SnGeSi₄N₈ [Pm, No. 6], ε_[100] = +2.4%, uniaxial; PBE+D3; m_h* (harmonic average over directions) 1.284 m₀
SnWO5 [Pm]; DFT-PBE; m_h* (harmonic average over directions) 2.038 m₀
TiF₂Cl₂ [Cmmm, No. 65], biaxially strained by -1% in the (010) plane; DFT-r2SCAN (remark: doubtful); m_h* (harmonic average over directions) 1.483 m₀
alpha-quartz SiO₂; DFT-PBEsol (remark: doubtful); m_h* (harmonic average over directions) 3.317 m₀
Mg₂ScGa₃O₈ [Cm, No. 8], biaxially strained by -1.5% in the (001) plane; DFT (LDA) (remark: doubtful); m_h* (harmonic average over directions) 1.129 m₀
NaLiNb₂O₆ [R3, No. 146]; SCAN; m_h* (harmonic average over directions) 2.739 m₀
YGa2N3 [P21/m]; DFT-r2SCAN; m_h* (harmonic average over directions) 0.850 m₀
InBN₂ [P3m1, No. 156]; DFT-r2SCAN; m_h* (harmonic average over directions) 0.445 m₀
Li₆BiAs [P4/mmm, No. 123]; DFT-PBEsol; m_h* (harmonic average over directions) 0.268 m₀; shear modulus (VRH average) 27.75 GPa; Young's modulus E in the Hill approximation 65.71 GPa; elastic tensor component C11 88.96 GPa; elastic tensor component C12 -11.54 GPa
Sn₃HfF₁₀ [Pmmm, No. 47]; BLYP; m_h* (harmonic average over directions) 2.132 m₀
tetragonal BiOBr, ε_[100] = +1.5%, uniaxial; optB88-vdW (remark: doubtful); m_h* (harmonic average over directions) 1.307 m₀
Al₂AsPO₈ [P222, No. 16], (100)-plane biaxial strain: -2.4%, cell clamped out of plane; optB88-vdW (remark: doubtful); m_h* (harmonic average over directions) 4.410 m₀
GaAlO₃ [R3c, No. 161]; DFT-PBEsol; m_h* (harmonic average over directions) 1.490 m₀
TiSiC₂ [P3m1, No. 156]; revPBE; m_h* (harmonic average over directions) 0.344 m₀
MgCdZn₄O₆ [P2/m, No. 10]; mBJ (remark: doubtful); m_h* (harmonic average over directions) 0.887 m₀
RbCd2AsS [I-4m2]; mBJ; m_h* (harmonic average over directions) 0.261 m₀